Computed values

PKU-5 (Al4B6O15), (4-3-11) surface by DFT-r2SCAN → surface energy 1.31 J/m2
Hf3O (11-20) (R-3c) by DFT-r2SCAN → surface energy 2.10 J/m2
VFeSb (F-43m), (111) surface by DFT-r2SCAN → surface energy 1.58 J/m2
HoBiTe3 (11-20) (R3m) by r²SCAN+rVV10 → surface energy 0.71 J/m2
Hg4Te3Se (010) (Pmn21) by r²SCAN+rVV10 → surface energy 0.23 J/m2
BiScS2 (11-3) (P21/m) by r²SCAN+rVV10 → surface energy 0.56 J/m2
Ni2ZnP (110) (Pnma), NM calculation by DFT-r2SCAN → surface energy 1.48 J/m2
Tl2PbZrS4 (20-1) (C2/c) by DFT-r2SCAN → surface energy 0.28 J/m2